Simulation summary

r²SCAN predicts that a tetragonal BaAuAl2Ge(001) slab in I4mm (remark: on the first side of (001), O next to Ba, H to Au) has a r2SCAN dissociative adsorption energy of H2O (adjacent fragments) of -1.30 eV.
r²SCAN gives the (001) surface of Hf2Ni2Pd in P4/mbm (remark: on the Hf side of (001), next to Hf) a r2SCAN dissociative adsorption energy of H2O (adjacent fragments) of -3.43 eV.